Calculated properties

amorphous Si52Al37Ca11 oxide
functional: r2SCAN+rVV10
remark: a learned potential made the glass
density: 2.592 g/cm³
Young's modulus: 82.8 GPa
mean coordination of the cations: 4.33
mean bond length: 1.808 Å
formation energy: -3.10 eV/atom

Ge0.41Se0.3Te0.29 glass
functional: r2SCAN+rVV10
remark: a learned potential made the glass
density: 5.002 g/cm³
Young's modulus: 24.5 GPa
mean coordination: 2.82
mean bond length: 2.555 Å
formation energy: -0.0627 eV/atom

non-crystalline B0.35Ti0.33Zr0.32
functional: r²SCAN
remark: a learned potential made the glass
density: 5.393 g/cm³
mean coordination: 11.4
mean bond length: 2.752 Å
formation energy: -0.283 eV/atom

In0.83Si0.1W0.07O1.66 glass
functional: r²SCAN
remark: a learned potential made the glass
static dielectric constant: 16.4

non-crystalline Fe0.58P0.21Si0.11Cr0.1
functional: r²SCAN
remark: a learned potential made the glass
density: 6.514 g/cm³
mean coordination: 11.6
mean bond length: 2.552 Å
formation energy: -0.128 eV/atom

Ge0.38Te0.35Se0.27 glass
functional: r2SCAN with HSE06's shift
remark: a learned potential made the glass
refractive index at 1550 nm: 3.566

Ti0.64Ta0.31Ge0.05O2.16 glass
functional: r2SCAN with HSE06's shift
remark: a learned potential made the glass
calculated Tauc gap: 4.13 eV
refractive index at 633 nm: 2.287

Ge0.48Te0.32As0.2 glass
functional: r2SCAN+rVV10
remark: a learned potential made the glass
density: 5.302 g/cm³
Young's modulus: 33.9 GPa
mean coordination: 3.17
mean bond length: 2.584 Å
formation energy: 0.0908 eV/atom

Ta0.64Hf0.26La0.1O2.27 glass
functional: r2SCAN with HSE06's shift
remark: a learned potential made the glass
calculated Tauc gap: 4.86 eV
refractive index at 633 nm: 2.095

silicon barium aluminum oxynitride glass (Ba/(Si+Ba+Al) = 0.33, Al/(Si+Ba+Al) = 0.1, N/(N+O) = 0.16)
functional: r²SCAN
remark: a learned potential made the glass
static dielectric constant: 9.11

amorphous Si46N34C20 at 2.736 g/cm³
functional: r2SCAN+rVV10
remark: a learned potential made the glass
Young's modulus: 248 GPa
mean bond length: 1.844 Å
formation energy: -0.528 eV/atom
pressure: -11 GPa

lanthanum aluminum hafnium oxynitride glass (Al/(La+Al+Hf) = 0.4, Hf/(La+Al+Hf) = 0.1, N/(N+O) = 0.31)
functional: r²SCAN
remark: a learned potential made the glass
static dielectric constant: 19.8

amorphous In61Zn29Sn10 oxide
functional: r²SCAN
remark: a learned potential made the glass
static dielectric constant: 16.4

hafnium silicon lanthanum oxynitride glass (Si/(Hf+Si+La) = 0.29, La/(Hf+Si+La) = 0.07, N/(N+O) = 0.12)
functional: r²SCAN
remark: a learned potential made the glass
static dielectric constant: 14.2

Sn0.56Ge0.29In0.15O1.93 glass
functional: r2SCAN with HSE06's shift
remark: a learned potential made the glass
refractive index at 633 nm: 1.993

Se0.56Ge0.44 glass
functional: r²SCAN
remark: a learned potential made the glass
static dielectric constant: 16.3